Calculated properties

[r²SCAN+SOC] HfTi2C [Cmmm], (100) surface, 4.6 Å film: electronic density of states near the Fermi level (within about 0.2 eV) = 1.231 states/eV per atom
[LDA] B20 CrGe: electronic density of states near the Fermi level (within about 0.2 eV) = 1.156 states/eV per atom, spin polarisation of the electronic states near the Fermi level = 11.05 %, maximum local spin moment = 0.312 μ_B
[PBEsol] ordered Ba0.5Ca0.5 [P4/nmm], (1 0 0) slab, 9.3 Å film: electronic density of states near the Fermi level (within about 0.2 eV) = 1.502 states/eV per atom
[HSE06] Nb4Mn5Al [P4/mmm]: electronic density of states near the Fermi level (within about 0.2 eV) = 0.309 states/eV per atom, spin polarisation of the electronic states near the Fermi level = -16.31 %, maximum local spin moment = 3.428 μ_B
[r2SCAN] IrCo2Pt [R-3m], (11-20) surface, 4.0 Å film: electronic density of states near the Fermi level (within about 0.2 eV) = 0.935 states/eV per atom, maximum local spin moment = 2.219 μ_B
[PBEsol] BaCd [Pm-3m], (110) surface, 11.7 Å film: electronic density of states near the Fermi level (within about 0.2 eV) = 0.880 states/eV per atom
[rMS-RPBEl] In2Ir3V [P4/mmm]: electronic density of states near the Fermi level (within about 0.2 eV) = 0.670 states/eV per atom
[rev-vdW-DF2] Y3Au2Ag3 [P-62m]: electronic density of states near the Fermi level (within about 0.2 eV) = 0.620 states/eV per atom
[HSE06] V3HfC4 [R-3m], (11-20) slab, 6.0 Å film: electronic density of states near the Fermi level (within about 0.2 eV) = 0.338 states/eV per atom
[WC] AlZr3N [Cmcm], (1 1 0) slab, 12.8 Å film: electronic density of states near the Fermi level (within about 0.2 eV) = 0.777 states/eV per atom
[WC] Ni7GaP2 [I4/mmm], (100) surface, 7.2 Å film: electronic density of states near the Fermi level (within about 0.2 eV) = 0.633 states/eV per atom
[PBEsol] CuInO3 [R3m]: electronic density of states near the Fermi level (within about 0.2 eV) = 0.408 states/eV per atom